DFT (r2SCAN) gives an O atom (bonded to 1 Ga and 2 Zn; 3.31 Å from the defect) at an O vacancy holding one H (charge -1; as H on metal; the missing O was bonded to 1 Ga and 3 Zn; nearest metals Zn at 1.4 Å, Zn at 1.4 Å, Zn at 1.6 Å, Zn at 3.4 Å and Zn at 3.4 Å) in amorphous oxide with a metal composition of In:Ga:Zn = 1:3:6 (remark: not checked against measurements; a learned potential made the glass; metals trap two of the electrons, and in HSE06 such forms are almost never as stable as charge +1; without the cell's charged background, about 0.2 eV higher per unit of positive charge; with the core hole its sign may differ) an initial-state O 1s core-level shift (CLS) from the mean O binding energy in the defect-free film of -0.09 eV and a ΔEB(O 1s, initial state) with respect to the same site in the defect-free cell of -0.14 eV.

DFT (r2SCAN) predicts that an O atom (bonded to 1 In and 2 Ga; 2.90 Å from the defect) at interstitial H (charge -1; as H on metal; nearest metals Zn at 1.8 Å, In at 1.9 Å, In at 2.8 Å, Ga at 2.8 Å and In at 3.1 Å) in amorphous InGaZnO4 of low density (5.24 g/cm³) (remark: not checked against measurements; a learned potential made the glass; usually not the lowest form at this charge; without the cell's charged background, about 0.2 eV higher per unit of positive charge; with the core hole its sign may differ) has an initial-state O 1s core-level shift (CLS) from the mean O binding energy in the defect-free film of 0.20 eV and a ΔEB(O 1s, initial state) with respect to the same site in the defect-free cell of -0.09 eV.

DFT (r2SCAN) gives an O atom (bonded to 2 In and 1 Ga; 2.62 Å from the defect) at interstitial H (charge -1; as H on metal; nearest metals In at 1.8 Å, In at 2.0 Å, Ga at 2.8 Å, In at 3.0 Å and In at 3.6 Å) in non-crystalline In-Ga oxide of metal composition In:Ga = 1:2 (remark: not checked against measurements; a learned potential made the glass; usually not the lowest form at this charge; includes a lasting rearrangement of the glass; without the cell's charged background, about 0.2 eV higher per unit of positive charge; with the core hole its sign may differ) an initial-state O 1s core-level shift (CLS) from the mean O binding energy in the defect-free film of 0.05 eV and a ΔEB(O 1s, initial state) with respect to the same site in the defect-free cell of -0.03 eV.

DFT (r2SCAN) predicts that an O atom (bonded to 2 In, 1 Ga and 1 Zn; to 1 In, 1 Ga and 1 Zn without the defect; 3.71 Å from the defect) at an O vacancy (charge 0; the missing O was bonded to 2 In and 1 Zn; nearest metals In at 1.6 Å, In at 2.3 Å, Ga at 2.8 Å, Zn at 2.9 Å and Ga at 3.4 Å) in amorphous oxide with a metal composition of In:Ga:Zn = 3:2:1 (remark: not checked against measurements; a learned potential made the glass; with the core hole its sign may differ) has an initial-state O 1s core-level shift (CLS) from the mean O binding energy in the defect-free film of -0.15 eV and a ΔEB(O 1s, initial state) with respect to the same site in the defect-free cell of 0.25 eV.

DFT (r2SCAN) gives an O atom (bonded to 3 Ga; 3.36 Å from the defect) at interstitial H (charge +1; as a hydroxyl; nearest metals Ga at 2.4 Å, Ga at 2.6 Å, Ga at 2.6 Å, Ga at 2.8 Å and Ga at 3.4 Å) in non-crystalline Ga-Zn oxide of metal composition Ga:Zn = 5:1 (remark: not checked against measurements; a learned potential made the glass; includes a lasting rearrangement of the glass; without the cell's charged background, about 0.2 eV higher per unit of positive charge; with the core hole its sign may differ) an initial-state O 1s core-level shift (CLS) from the mean O binding energy in the defect-free film of -0.17 eV and a ΔEB(O 1s, initial state) with respect to the same site in the defect-free cell of 0.05 eV.

DFT (r2SCAN) gives an O atom (bonded to 4 In; 3.55 Å from the defect) at interstitial H (charge -1; as a hydroxyl; nearest metals In at 2.6 Å, In at 2.6 Å, In at 2.8 Å, In at 2.9 Å and In at 3.0 Å) in am-In2O3 (remark: not checked against measurements; a learned potential made the glass; it may ionize in a larger cell; metals trap two of the electrons, and in HSE06 such forms are almost never as stable as charge +1; includes a lasting rearrangement of the glass; without the cell's charged background, about 0.2 eV higher per unit of positive charge; with the core hole its sign may differ) an initial-state O 1s core-level shift (CLS) from the mean O binding energy in the defect-free film of 0.42 eV and a ΔEB(O 1s, initial state) with respect to the same site in the defect-free cell of -0.03 eV.

PBEsol on HSE06 geometries predicts that the model's only O atom bonded to two Hf and two In in the amorphous In2O3 in a stack of amorphous In2O3 with an amorphous HfO2 overlayer (remark: atoms' shifts narrowly missed their lab check; one small model of the interface) has an initial-state O 1s binding energy minus the mean value inside amorphous In2O3 of 0.20 eV.

DFT (r2SCAN) predicts that an O atom (bonded to 2 In and 1 Ga; 3.59 Å from the defect) at an O vacancy holding one H (charge -1; as H on metal; the missing O was bonded to 1 In, 1 Ga and 1 Zn; nearest metals Zn at 1.8 Å, In at 2.3 Å, Ga at 2.8 Å, Zn at 3.2 Å and Ga at 3.5 Å) in amorphous oxide with a metal composition of In:Ga:Zn = 1:3:2 (remark: not checked against measurements; a learned potential made the glass; metals trap two of the electrons, and in HSE06 such forms are almost never as stable as charge +1; includes a lasting rearrangement of the glass; without the cell's charged background, about 0.2 eV higher per unit of positive charge; with the core hole its sign may differ) has an initial-state O 1s core-level shift (CLS) from the mean O binding energy in the defect-free film of -0.14 eV and a ΔEB(O 1s, initial state) with respect to the same site in the defect-free cell of 0.12 eV.

DFT (r2SCAN) predicts that an O atom (of a hydroxyl; neighbours In at 2.11 Å (which has 5 O), In at 2.14 Å (6 O); H at 0.988 Å; 0.99 Å from the defect) at interstitial H (charge +1; as a hydroxyl; nearest metals In at 2.4 Å, In at 2.6 Å, In at 2.8 Å, In at 2.9 Å and In at 3.4 Å) in amorphous In-Ga-Zn oxide (In:Ga:Zn = 3:1:2) (remark: not checked against measurements; a learned potential made the glass; without the cell's charged background, about 0.2 eV higher per unit of positive charge; with the core hole its sign may differ) has an initial-state O 1s core-level shift (CLS) from the mean O binding energy in the defect-free film of 0.44 eV and a ΔEB(O 1s, initial state) with respect to the same site in the defect-free cell of 0.41 eV.

DFT (r2SCAN) gives an O atom (bonded to 2 Ga and 1 Zn; 2.65 Å from the defect) at an O vacancy (charge 0; the missing O was bonded to 1 In and 1 Ga; nearest metals Ga at 1.6 Å, In at 1.7 Å, Ga at 2.8 Å, Zn at 3.0 Å and Ga at 3.7 Å) in amorphous oxide with a metal composition of In:Ga:Zn = 1:4:1 (remark: not checked against measurements; a learned potential made the glass; with the core hole its sign may differ) an initial-state O 1s core-level shift (CLS) from the mean O binding energy in the defect-free film of -0.06 eV and a ΔEB(O 1s, initial state) with respect to the same site in the defect-free cell of 0.26 eV.

DFT (r2SCAN) predicts that an O atom (bonded to 3 Ga; to 1 In and 2 Ga without the defect; 3.76 Å from the defect) at interstitial H (charge -1; as a hydroxyl; nearest metals Ga at 2.5 Å, In at 2.5 Å, Ga at 2.5 Å, Ga at 2.8 Å and In at 2.9 Å) in amorphous In-Ga oxide (In:Ga = 1:5) (remark: not checked against measurements; a learned potential made the glass; metals trap two of the electrons, and in HSE06 such forms are almost never as stable as charge +1; without the cell's charged background, about 0.2 eV higher per unit of positive charge; with the core hole its sign may differ) has an initial-state O 1s core-level shift (CLS) from the mean O binding energy in the defect-free film of -0.42 eV and a ΔEB(O 1s, initial state) with respect to the same site in the defect-free cell of -0.37 eV.

DFT (r2SCAN) predicts that an O atom (neighbours In at 2.13 Å (which has 5 O), In at 2.16 Å (6 O), In at 2.22 Å (5 O), In at 2.31 Å (6 O)) in amorphous In-Ga oxide (In:Ga = 3:1) (defect-free, quenched sample 3) (remark: not checked against measurements; a learned potential made the glass) has an initial-state O 1s core-level shift (CLS) from the mean O binding energy in the defect-free film of 0.52 eV.

DFT (r2SCAN) gives an O atom (bonded to 1 In and 2 Ga; 3.87 Å from the defect) at interstitial H (charge -1; as a hydroxyl; nearest metals In at 2.5 Å, Ga at 2.5 Å, In at 2.6 Å, In at 2.6 Å and In at 2.9 Å) in non-crystalline In-Ga oxide of metal composition In:Ga = 2:1 (remark: not checked against measurements; a learned potential made the glass; it may ionize in a larger cell; metals trap two of the electrons, and in HSE06 such forms are almost never as stable as charge +1; includes a lasting rearrangement of the glass; without the cell's charged background, about 0.2 eV higher per unit of positive charge; with the core hole its sign may differ) an initial-state O 1s core-level shift (CLS) from the mean O binding energy in the defect-free film of 0.13 eV and a ΔEB(O 1s, initial state) with respect to the same site in the defect-free cell of 0.05 eV.

DFT (r2SCAN) predicts that an O atom (bonded to 4 In; 3.49 Å from the defect) at interstitial H (charge -1; as a hydroxyl; nearest metals Ga at 2.4 Å, In at 2.7 Å, In at 2.7 Å, In at 2.8 Å and In at 2.8 Å) in amorphous In-Ga-Zn oxide (In:Ga:Zn = 2:1:1) (remark: not checked against measurements; a learned potential made the glass; metals trap two of the electrons, and in HSE06 such forms are almost never as stable as charge +1; without the cell's charged background, about 0.2 eV higher per unit of positive charge; with the core hole its sign may differ) has an initial-state O 1s core-level shift (CLS) from the mean O binding energy in the defect-free film of 0.16 eV and a ΔEB(O 1s, initial state) with respect to the same site in the defect-free cell of -0.20 eV.

DFT (r2SCAN) gives an O atom (bonded to 1 Ga and 3 Zn; 3.68 Å from the defect) at an O vacancy holding two H (charge 0; as two H on metals; the missing O was bonded to 1 In, 1 Ga and 2 Zn; nearest metals In at 1.9 Å, Zn at 2.4 Å, Zn at 2.4 Å, Ga at 2.7 Å and Zn at 3.4 Å) in amorphous oxide with a metal composition of In:Ga:Zn = 1:1:2 (remark: not checked against measurements; a learned potential made the glass; includes a lasting rearrangement of the glass; with the core hole its sign may differ) an initial-state O 1s core-level shift (CLS) from the mean O binding energy in the defect-free film of -0.16 eV and a ΔEB(O 1s, initial state) with respect to the same site in the defect-free cell of 0.01 eV.

DFT (r2SCAN) predicts that an O atom (bonded to 3 In and 1 Zn; 3.54 Å from the defect) at interstitial H (charge +1; as a hydroxyl; nearest metals Zn at 2.4 Å, Zn at 2.6 Å, In at 2.6 Å, In at 2.8 Å and In at 3.0 Å) in non-crystalline In-Zn oxide of metal composition In:Zn = 1:1 (remark: not checked against measurements; a learned potential made the glass; without the cell's charged background, about 0.2 eV higher per unit of positive charge; with the core hole its sign may differ) has an initial-state O 1s core-level shift (CLS) from the mean O binding energy in the defect-free film of -0.36 eV and a ΔEB(O 1s, initial state) with respect to the same site in the defect-free cell of 0.09 eV.

DFT (r2SCAN) predicts that an O atom (bonded to 2 In and 2 Zn; 2.79 Å from the defect) at an O vacancy holding one H (charge +1; as H on metal; the missing O was bonded to 3 In and 1 Zn; nearest metals In at 1.9 Å, In at 2.5 Å, In at 2.5 Å, Zn at 2.6 Å and In at 3.3 Å) in amorphous oxide with a metal composition of In:Ga:Zn = 5:1:3 (remark: not checked against measurements; a learned potential made the glass; includes a lasting rearrangement of the glass; without the cell's charged background, about 0.2 eV higher per unit of positive charge; with the core hole its sign may differ) has an initial-state O 1s core-level shift (CLS) from the mean O binding energy in the defect-free film of 0.33 eV and a ΔEB(O 1s, initial state) with respect to the same site in the defect-free cell of 0.11 eV.

DFT (r2SCAN) predicts that an O atom (bonded to 4 In; 3.53 Å from the defect) at interstitial H (charge +1; as a hydroxyl; nearest metals In at 2.5 Å, In at 2.6 Å, In at 2.8 Å, In at 2.9 Å and In at 2.9 Å) in amorphous In-Ga-Zn oxide (In:Ga:Zn = 10:1:1) (remark: not checked against measurements; a learned potential made the glass; the structure isn't a minimum in HSE06; includes a lasting rearrangement of the glass; without the cell's charged background, about 0.2 eV higher per unit of positive charge; with the core hole its sign may differ) has an initial-state O 1s core-level shift (CLS) from the mean O binding energy in the defect-free film of 0.08 eV and a ΔEB(O 1s, initial state) with respect to the same site in the defect-free cell of -0.19 eV.

DFT (r2SCAN) gives an O atom (bonded to 3 In and 1 Ga; 2.84 Å from the defect) at interstitial H (charge -1; as H on metal; nearest metals In at 1.7 Å, In at 2.1 Å, In at 3.1 Å, Ga at 3.2 Å and Ga at 3.4 Å) in amorphous oxide with a metal composition of In:Ga:Zn = 4:1:1 (remark: not checked against measurements; a learned potential made the glass; usually not the lowest form at this charge; without the cell's charged background, about 0.2 eV higher per unit of positive charge; with the core hole its sign may differ) an initial-state O 1s core-level shift (CLS) from the mean O binding energy in the defect-free film of 0.08 eV and a ΔEB(O 1s, initial state) with respect to the same site in the defect-free cell of -0.31 eV.

DFT (r2SCAN) predicts that an O atom (of a hydroxyl; neighbours Ga at 2.10 Å (which has 5 O), Ga at 2.10 Å (3 O), Ga at 2.13 Å (5 O); H at 1.010 Å; 1.01 Å from the defect) at interstitial H (charge -1; as a hydroxyl; nearest metals Ga at 2.4 Å, Ga at 2.4 Å, Ga at 2.5 Å, Ga at 2.5 Å and Ga at 2.6 Å) in amorphous Ga-Zn oxide (Ga:Zn = 2:1) (remark: not checked against measurements; a learned potential made the glass; metals trap two of the electrons, and in HSE06 such forms are almost never as stable as charge +1; without the cell's charged background, about 0.2 eV higher per unit of positive charge; with the core hole its sign may differ) has an initial-state O 1s core-level shift (CLS) from the mean O binding energy in the defect-free film of 1.25 eV and a ΔEB(O 1s, initial state) with respect to the same site in the defect-free cell of 0.98 eV.

DFT (r2SCAN) predicts that an O atom (bonded to 2 Ga and 1 Zn; to 1 In and 2 Ga without the defect; 1.82 Å from the defect) at interstitial H (charge +1; as a hydroxyl; nearest metals In at 2.5 Å, Ga at 2.7 Å, In at 2.7 Å, In at 2.9 Å and Ga at 2.9 Å) in amorphous In-Ga-Zn oxide (In:Ga:Zn = 2:1:2) (remark: not checked against measurements; a learned potential made the glass; without the cell's charged background, about 0.2 eV higher per unit of positive charge; with the core hole its sign may differ) has an initial-state O 1s core-level shift (CLS) from the mean O binding energy in the defect-free film of 0.00 eV and a ΔEB(O 1s, initial state) with respect to the same site in the defect-free cell of -0.02 eV.

DFT (r2SCAN) predicts that an O atom (bonded to 1 In and 2 Ga; 3.87 Å from the defect) at interstitial H (charge -1; as a hydroxyl; nearest metals Zn at 2.4 Å, In at 2.5 Å, In at 2.5 Å, In at 2.6 Å and In at 2.9 Å) in amorphous oxide with a metal composition of In:Ga:Zn = 2:3:1 (remark: not checked against measurements; a learned potential made the glass; metals trap two of the electrons, and in HSE06 such forms are almost never as stable as charge +1; includes a lasting rearrangement of the glass; without the cell's charged background, about 0.2 eV higher per unit of positive charge; with the core hole its sign may differ) has an initial-state O 1s core-level shift (CLS) from the mean O binding energy in the defect-free film of 0.52 eV and a ΔEB(O 1s, initial state) with respect to the same site in the defect-free cell of -0.18 eV.

DFT (r2SCAN) predicts that an O atom (bonded to 1 In and 3 Zn; 3.84 Å from the defect) at interstitial H (charge -1; as a hydroxyl; nearest metals Zn at 2.3 Å, Zn at 2.5 Å, In at 2.5 Å, In at 2.8 Å and Ga at 3.0 Å) in amorphous In-Ga-Zn oxide (In:Ga:Zn = 3:1:1) (remark: not checked against measurements; a learned potential made the glass; metals trap two of the electrons, and in HSE06 such forms are almost never as stable as charge +1; includes a lasting rearrangement of the glass; without the cell's charged background, about 0.2 eV higher per unit of positive charge; with the core hole its sign may differ) has an initial-state O 1s core-level shift (CLS) from the mean O binding energy in the defect-free film of -0.15 eV and a ΔEB(O 1s, initial state) with respect to the same site in the defect-free cell of 0.00 eV.

DFT (r2SCAN) predicts that an O atom (bonded to 1 In and 3 Zn; 2.27 Å from the defect) at interstitial H (charge -1; as a hydroxyl; nearest metals Zn at 2.4 Å, Zn at 2.5 Å, In at 2.5 Å, Zn at 2.5 Å and In at 2.9 Å) in amorphous oxide with a metal composition of In:Ga:Zn = 5:1:6 (remark: not checked against measurements; a learned potential made the glass; metals trap two of the electrons, and in HSE06 such forms are almost never as stable as charge +1; includes a lasting rearrangement of the glass; without the cell's charged background, about 0.2 eV higher per unit of positive charge; with the core hole its sign may differ) has an initial-state O 1s core-level shift (CLS) from the mean O binding energy in the defect-free film of 0.13 eV and a ΔEB(O 1s, initial state) with respect to the same site in the defect-free cell of 0.02 eV.

DFT (r2SCAN) predicts that an O atom (bonded to 4 Zn; 2.91 Å from the defect) at interstitial H (charge -1; as a hydroxyl; nearest metals Ga at 2.3 Å, Zn at 2.5 Å, Zn at 2.5 Å, Zn at 2.5 Å and Ga at 2.6 Å) in amorphous oxide with a metal composition of In:Ga:Zn = 4:2:3 (remark: not checked against measurements; a learned potential made the glass; it may ionize in a larger cell; metals trap two of the electrons, and in HSE06 such forms are almost never as stable as charge +1; without the cell's charged background, about 0.2 eV higher per unit of positive charge; with the core hole its sign may differ) has an initial-state O 1s core-level shift (CLS) from the mean O binding energy in the defect-free film of -0.51 eV and a ΔEB(O 1s, initial state) with respect to the same site in the defect-free cell of -0.13 eV.

DFT (r2SCAN) predicts that an O atom (bonded to 3 In and 1 Ga; 2.42 Å from the defect) at interstitial H (charge -1; as H on metal; nearest metals Ga at 1.6 Å, In at 1.9 Å, Ga at 2.7 Å, Zn at 3.1 Å and Ga at 3.2 Å) in amorphous oxide with a metal composition of In:Ga:Zn = 2:2:1 (remark: not checked against measurements; a learned potential made the glass; usually not the lowest form at this charge; without the cell's charged background, about 0.2 eV higher per unit of positive charge; with the core hole its sign may differ) has an initial-state O 1s core-level shift (CLS) from the mean O binding energy in the defect-free film of -0.23 eV and a ΔEB(O 1s, initial state) with respect to the same site in the defect-free cell of -0.17 eV.

DFT (r2SCAN) gives an O atom (neighbours Zn at 1.95 Å (which has 4 O), Zn at 1.97 Å (4 O), In at 2.17 Å (6 O), In at 2.19 Å (5 O); 2.5 Å from the defect) at interstitial H (charge -1; as H on metal; nearest metals Zn at 1.8 Å, Zn at 1.9 Å, In at 2.1 Å, Zn at 2.9 Å and Zn at 3.0 Å) in non-crystalline In-Zn oxide of metal composition In:Zn = 1:3 (remark: not checked against measurements; a learned potential made the glass; usually not the lowest form at this charge; without the cell's charged background, about 0.2 eV higher per unit of positive charge; with the core hole its sign may differ) an initial-state O 1s core-level shift (CLS) from the mean O binding energy in the defect-free film of -0.41 eV and a ΔEB(O 1s, initial state) with respect to the same site in the defect-free cell of -0.49 eV.